Computed values

- orthorhombic Cl2 O4 Sr1 [Ccce, #68]: rVV10 calculated band gap 2.1 eV
- tetragonal N4 Si1 Sn1 Zn2 [I-4, #82]: DD-RSH-CAM+SOC calculated E_g (direct) 3.362 eV
- monoclinic Al2 B2 Ga1 N5 [Cm, #8], shear strain of +1.8% between the [001] and [010] directions: HSE mean NN distance 1.677 Å, shortest B nearest-neighbour distance 1.562 Å, longest B–X distance (X = first-shell neighbor) 1.726 Å
- Ba2PbSiSe6 [C2]: LAK calculated band gap 0.6 eV
- rhombohedral intermetallic YNiZn4 [R3m, #160]: SevenNet-l3i5 (machine-learned potential) (remark: doubtful: the cell is unstable against strain in DFT) Hill shear modulus 12.05 GPa, VRH-averaged elastic modulus E 34.52 GPa, second-order elastic constant C11 95.67 GPa, second-order elastic constant C12 78.50 GPa, second-order elastic constant C13 69.96 GPa, second-order elastic constant C33 144.7 GPa
- monoclinic As3 Ge2 P1 Zn2 [C2, #5]: r²SCAN calculated band gap 0.9 eV
- Fe3SnAl2 [P4/mmm]: GGA-PBEsol D_calc 7.521 g/cm^3, mean NN distance 2.516 Å, cell parameter a 2.943 Å, c lattice constant 8.675 Å, average nearest-neighbor distance at the 8-coordinate Sn site 2.606 Å
- rhombohedral barium lanthanum tin oxide (BaLa2SnO6) [R3, #146]: GGA-PBEsol low-frequency dielectric constant 19